We ran transition-state theory on ωB97M-V//r2SCAN+rVV10 on the reaction O-H* + Hf(OiPr)4 → O-Hf(OiPr)3* + iPrOH (Hf(OiPr)4 = tetraisopropoxohafnium) on methylated a-SiO₂ representing SiOCH, with surface densities of 2.8 nm⁻² for Si-CH₃ and 1.4 nm⁻² for OH (surface cell area 1.45 nm², p = 10 Pa) (remark: not checked against measurements; one patch of a glass that a learned potential made; the slab may have a lower form) and found that its Arrhenius desorption energy E_des of the gaseous product, T = 250 °C is 0.93 eV and its common logarithm of k_des in s⁻¹ for the volatile product at 250 °C is 8.7.